1. diffusion of the Ni self-interstitial along the coincidence interface of NiAl(110) with Ru(0001), matched at 8:15 surface cells, rotated by 30°, Ru strained by -0.2% and -2.2%: r2SCAN (remark: this method missed its lab check; an idealized interface; may depend on the cell's width) migration barrier (along [1-10]) 1.51 eV
2. fcc Al, vacancy-mediated vanadium diffusion on the Al sublattice, path: the lowest for long-range travel: RPBE migration barrier 1.67 eV
3. Ta adatom on Al/Ta-terminated D022 Al3Ta(112), ideal cut: RPBE (remark: the same calculation in r2SCAN missed its lab check on pure metals' adatoms; its lowest form is Ta on Al's site plus Al adatom; a lower path may exist; uses lower magnetic states in which it wasn't relaxed) migration barrier (along [11-1]) 2.00 eV, activation energy of diffusion, formation plus migration (along [11-1], stoichiometric crystal at 300 °C) 3.52 eV, migration barrier counted from the lowest metastable state on its path (along [11-1]) 0.55 eV, migration barrier (across [11-1]) 1.97 eV, activation energy of diffusion, formation plus migration (across [11-1], stoichiometric crystal at 300 °C) 3.49 eV, migration barrier counted from the lowest metastable state on its path (across [11-1]) 0.46 eV
4. AlRu in Pm-3m, No. 221, Pt diffusion via vacancies, on Ru's site, paired with a vacancy of Ru: optB86b-vdW on r²SCAN geometries (remark: not checked against measurements; activation energies built on it missed their lab check) migration barrier (in all three dimensions) 2.30 eV, top of the highest hop in which the guest moves (above the lowest guest-vacancy pair) 2.30 eV
5. OsSi in Pm-3m, No. 221, Os on Si's site paired with one Si vacancy: r2SCAN (remark: this method missed its lab check on diffusion in compounds; uses lower magnetic states in which it wasn't relaxed) migration barrier 2.01 eV, activation energy of diffusion, formation plus migration (stoichiometric crystal at 300 °C) 6.92 eV
6. β-Si3N4, Be_i diffusion, path: the lowest for long-range travel along one line, charge +2: PBEsol (remark: not checked against measurements) migration barrier 0.27 eV
7. Ni vacancy on Si-terminated fluorite NiSi2(111), ideal cut, lowest-energy termination: RPBE (remark: the same calculation in r2SCAN missed its lab check on pure metals' adatoms; a lower path may exist; a lower form of the defect may exist; this ideal face wouldn't be stable in equilibrium) migration barrier 1.54 eV
8. diffusion of the Si vacancy in bulk tetragonal MoSi2: rev-vdW-DF2 (remark: the same calculation in r2SCAN missed its lab check) migration barrier 0.51 eV
9. wurtzite AlN, vacancy-mediated Fe diffusion on the Al sublattice, path: the lowest for long-range travel within one plane, charge -3: HSE06 (remark: not checked against measurements) migration barrier 2.35 eV
10. TaSi2 in P6_222, No. 180, Au diffusion via vacancies, on Ta's site, paired with a vacancy of Ta: optB86b-vdW on r²SCAN geometries (remark: not checked against measurements; an upper bound; activation energies built on it missed their lab check) migration barrier (along [010]) 5.12 eV, upper bound on the migration barrier (within the (100) plane) 5.26 eV, upper bound on the migration barrier (in all three dimensions) 5.33 eV, top of the highest hop in which the guest moves (above the lowest guest-vacancy pair) 4.33 eV
11. diamond cubic Si, vacancy-mediated Ga diffusion on the Si sublattice, path: the lowest for long-range travel, charge -1: r2SCAN migration barrier 1.18 eV
12. Al2Y in Fd-3m, Al on Y's site paired with one Y vacancy: r2SCAN (remark: this method missed its lab check on diffusion in compounds) migration barrier 1.56 eV, activation energy of diffusion, formation plus migration (stoichiometric crystal at 300 °C) 5.09 eV